When Cs3Ag2UBr9 in P-3m1 is calculated with r²SCAN+U, the absolute value of the spin moment μS at the U site (SOC included) is 1.88 μ_B.
We ran DFT-r2SCAN on orthorhombic CrIr2Al8 in Immm, No. 71 and found that its absolute value of the spin moment μS at the Cr site (SOC included) is 1.38 μ_B.
When Sr3Cu2IrO9 in P-3m1 is calculated with DFT-r2SCAN, the absolute value of the spin moment μS at the Cu site (SOC included) is 0.68 μ_B and the absolute value of the spin moment μS at the Ir site (SOC included) is 1.04 μ_B.
When CuZn2WO6 in P1 is calculated with DFT-r2SCAN, the absolute value of the spin moment μS at the Cu site (SOC included) is 0.66 μ_B.
We ran DFT-r2SCAN on CeNpN3 in Pnma and found that its absolute value of the spin moment μS at the Ce site (SOC included) is 0.71 μ_B, its absolute value of the spin moment μS at the Np site (SOC included) is 1.10 μ_B and its total spin magnetic moment with spin-orbit coupling is 1.90 μB per formula unit.
When CmIBr2 in C2/m is calculated with r²SCAN+rVV10, the Cm spin moment magnitude (with SOC) is 6.57 μ_B.
We ran DFT-r2SCAN on orthorhombic UCrB4 in Pbam, No. 55 and found that its absolute value of the spin moment μS at the U site (SOC included) is 0.98 μ_B and its absolute value of the spin moment μS at the Cr site (SOC included) is 1.36 μ_B.
We ran DFT-r2SCAN on NpPu2N3 in Immm and found that its absolute value of the spin moment μS at the Np site (SOC included) is 2.51 μ_B and its absolute value of the spin moment μS at the Pu site (SOC included) is 4.03 μ_B.
We ran DFT-r2SCAN on monoclinic Tl3PaF7 in Cm, No. 8 and found that its absolute value of the spin moment μS at the Pa site (SOC included) is 0.70 μ_B and its total spin magnetic moment with spin-orbit coupling is 0.94 μB per formula unit.
When Cu3TaNbO8 in P1 is calculated with r²SCAN+U, the absolute value of the spin moment μS at the Cu site (SOC included) is 0.71 μ_B.
When rhombohedral K8PuO6 in R-3, No. 148 is calculated with r²SCAN+rVV10, the absolute value of the spin moment μS at the Pu site (SOC included) is 0.00 μ_B and the total spin magnetic moment with spin-orbit coupling is 0.00 μB per formula unit.
When VPt in P4/mmm is calculated with DFT-r2SCAN, the absolute value of the spin moment μS at the V site (SOC included) is 1.07 μ_B.
We ran DFT-r2SCAN on monoclinic K4OsO5 in C2, No. 5 and found that its absolute value of the spin moment μS at the Os site (SOC included) is 0.72 μ_B.
When cubic Cs2PuBr6 in Fm-3m, No. 225 is calculated with r²SCAN+U, the absolute value of the spin moment μS at the Pu site (SOC included) is 3.82 μ_B.
When tetragonal Hf2CrNi9 in P4/mmm, No. 123 is calculated with DFT-r2SCAN, the absolute value of the spin moment μS at the Cr site (SOC included) is 2.61 μ_B and the total spin magnetic moment with spin-orbit coupling is 2.37 μB per formula unit.
When tetragonal MnAgAuGa in P-4m2, No. 115 is calculated with DFT-r2SCAN, the absolute value of the spin moment μS at the Mn site (SOC included) is 4.16 μ_B.
When monoclinic Pu2ICl3 in C2/m, No. 12 is calculated with r²SCAN+U, the absolute value of the spin moment μS at the Pu site (SOC included) is 5.30 μ_B and the total spin magnetic moment with spin-orbit coupling is 11.73 μB per formula unit.
When monoclinic CsLi2UCl6 in C2/c, No. 15 is calculated with r²SCAN+U, the absolute value of the spin moment μS at the U site (SOC included) is 2.59 μ_B and the total spin magnetic moment with spin-orbit coupling is 2.90 μB per formula unit.
When Y2In3UTe6 in C2/m is calculated with r²SCAN+rVV10, the absolute value of the spin moment μS at the U site (SOC included) is 2.61 μ_B.
When rhombohedral Cs3La3UTe8 in R-3m, No. 166 is calculated with r²SCAN+rVV10, the absolute value of the spin moment μS at the U site (SOC included) is 2.02 μ_B and the total spin magnetic moment with spin-orbit coupling is 1.91 μB per formula unit.
When monoclinic Rb3Mg2NpS6 in C2/m, No. 12 is calculated with r²SCAN+rVV10, the absolute value of the spin moment μS at the Np site (SOC included) is 2.19 μ_B.
When monoclinic CaCrNpO6 in C2/c, No. 15 is calculated with DFT-r2SCAN, the absolute value of the spin moment μS at the Cr site (SOC included) is 1.56 μ_B, the absolute value of the spin moment μS at the Np site (SOC included) is 1.00 μ_B and the total spin magnetic moment with spin-orbit coupling is 2.93 μB per formula unit.
When SrScPuO6 in P-31c is calculated with r²SCAN+U, the absolute value of the spin moment μS at the Pu site (SOC included) is 1.12 μ_B and the total spin magnetic moment with spin-orbit coupling is 0.96 μB per formula unit.
We ran r²SCAN+U on Ba2MnPtO6 in P-3m1 and found that its absolute value of the spin moment μS at the Mn site (SOC included) is 2.59 μ_B.